{"formula": "TaNbW6", "sg": "Imm2", "xc": "PET-MAD-S 1.6 (machine-learned potential)", "mean atomic volume [Å³/atom]": 16}